## α-cristobalite SiO2(101) with 4.9 single silanols per nm², band of the antisymmetric deformation of CH3 bonded to C (mixed with the scissor of CH2 bonded to C and N; 4 modes per cell) at the reacting site after the step O-SiMe3* + SiH2(NEt2)2 → O-SiH2(NEt2)* + SiMe3(NEt2) (earlier: SiMe3(NMe2) binds at O-H and loses NMe2 as HNMe2), 1.6 nm² cell
r2SCAN+rVV10 results
remark: not checked against measurements; the product may have lower forms
IIR per cell (E ⊥ surface): 5.9 km/mol